Computed values

[r²SCAN] CeBC in Cmcm: E_f = -0.5 eV atom⁻¹
[HSE] LiBC4N4 in P-43m: E_f = 0.0 eV atom⁻¹
[r²SCAN] KSrAu2Si2 in P-6m2: E_f = -0.4 eV atom⁻¹
[r2SCAN+rVV10] KMgAs in P4/nmm: E_f = -0.9 eV atom⁻¹
[r2SCAN+rVV10] TlCr3O8 in C2/m: E_f = -1.9 eV atom⁻¹
[r²SCAN] CuFe(CO3)2 in P-1: E_f = -1.3 eV atom⁻¹
[r2SCAN+U] K2Mn3V8O17 in P1: E_f = -2.4 eV atom⁻¹
[r2SCANh] CsLu3O5 in Pnma: E_f = -3.4 eV atom⁻¹
[r²SCAN] NaTiSi2O6 in C2/c: E_f = -3.0 eV atom⁻¹
[r2SCAN+rVV10] CaZn2Si2O7·H2O in Aea2: E_f = -2.4 eV atom⁻¹
[r2SCAN+rVV10] Li7Pr2C in C2/m: E_f = 0.0 eV atom⁻¹
[r²SCAN] Os2Be in Pnma: E_f = 0.2 eV atom⁻¹
[r²SCAN] NiWN2 in P63/mmc: E_f = -0.3 eV atom⁻¹
[r2SCAN+rVV10] Cs2OsO4Cl2 in C2: E_f = -1.6 eV atom⁻¹
[r2SCAN+rVV10] KYBe4N4 in P4/nbm: E_f = -1.3 eV atom⁻¹
[r2SCANh] Rb2Li2Lu2O5 in P3m1: E_f = -2.6 eV atom⁻¹
[r2SCAN+U+rVV10] PdTiCl6 in C2, no spin: E_f = -1.3 eV atom⁻¹
[r²SCAN] Cs2VO2(AsO4) in Pmc21: E_f = -2.1 eV atom⁻¹
[GGA-PBEsol] NiMn2F6 in P-421m: E_f = -2.0 eV atom⁻¹
[r2SCAN+rVV10] NaTa2O4Cl3 in I4/mmm: E_f = -2.5 eV atom⁻¹
[r²SCAN] benitoite-type KCaP3O9: E_f = -2.6 eV atom⁻¹
[r2SCAN+U] Cs2NiSnF6 in Fm-3m: E_f = -2.6 eV atom⁻¹
[r²SCAN] Ca2H(BH4)3 in Cm: E_f = -0.4 eV atom⁻¹
[HSE] CsAuSe2 in P4/mbm: E_f = -0.7 eV atom⁻¹